DFT results

| compound | space group | case | method | remark | result |
|---|---|---|---|---|---|
| Mg2RhBiO6 | R3 | neutral magnesium vacancy (site 2 of 2), 40-site supercell | PBEsol | - | density of states N(E) averaged over approximately EF ± 0.4 eV 0.428 states/eV per atom |
| Pd4Ni2Si7Ge | Cm | - | PBEsol | - | density of states N(E) averaged over approximately EF ± 0.4 eV 0.316 states/eV per atom |
| TaRh5Ga4 | P4/mmm | neutral rhodium vacancy (14-fold site), 40-site supercell | r2SCAN | - | density of states N(E) averaged over approximately EF ± 0.4 eV 0.373 states/eV per atom |
| Sr2Pt4Ga3Sn | P-4m2 | neutral tin interstitial, 30-site supercell | r2SCAN | doubtful: a label or description may not fit the structure that was computed | density of states N(E) averaged over approximately EF ± 0.4 eV 0.406 states/eV per atom |
| CuIn2Bi2 | C2/c | neutral indium interstitial, 30-site supercell | HSE06 | - | density of states N(E) averaged over approximately EF ± 0.4 eV 0.343 states/eV per atom |
| Y8As3Te4Se | R-3m | - | optPBE-vdW | - | density of states N(E) averaged over approximately EF ± 0.4 eV 0.413 states/eV per atom |
| Sr2ScIr4Ge3 | P-4m2 | - | PBEsol | - | density of states N(E) averaged over approximately EF ± 0.4 eV 0.461 states/eV per atom |
| Ti3Ge | I4/mmm | silicon on the germanium site, on 1 of 9 sublattice sites | PBEsol | - | density of states N(E) averaged over approximately EF ± 0.4 eV 1.140 states/eV per atom |
| YMn2O6 | P-31m | vanadium on the manganese site, on 1 of 6 sublattice sites | r2SCAN | - | density of states N(E) averaged over approximately EF ± 0.4 eV 0.353 states/eV per atom; spin polarization ratio near the Fermi energy 97.86 %; cell spin magnetic moment 13 μB; largest local magnetic moment (spin contribution) 2.458 μB |
| Sn2Ge5 | P-1 | antimony on the germanium site (site 2 of 5), on 1 of 20 sublattice sites | optB86b-vdW | - | density of states N(E) averaged over approximately EF ± 0.4 eV 0.176 states/eV per atom |
| ordered SrSi0.25Ge0.75 | Pmm2 | - | HSEsol | - | density of states N(E) averaged over approximately EF ± 0.4 eV 0.304 states/eV per atom |
| TiMo5Al2 | P-4m2 | Zn substituting for Al, 12.5% Zn | PBEsol | - | density of states N(E) averaged over approximately EF ± 0.4 eV 0.714 states/eV per atom |